Calculated properties

Compound  Symmetry  Theory  Result
cubic GaSr2Zn  Fm-3m  r2SCAN  Zn 3d PDOS per atom integrated over occupied states 10; centroid of the occupied Zn 3d PDOS (EF = 0) -7.20 eV; Ga 4s PDOS per atom integrated over occupied states 1.7; centroid of the occupied Ga 4s PDOS (EF = 0) -5.60 eV; Ga 4p PDOS per atom integrated over occupied states 3.3; centroid of the occupied Ga 4p PDOS (EF = 0) -0.87 eV
orthorhombic CrLaSi2  Cmcm  r2SCAN  Si 3p PDOS per atom integrated over occupied states 2.9; centroid of the occupied Si 3p PDOS (EF = 0) -3.31 eV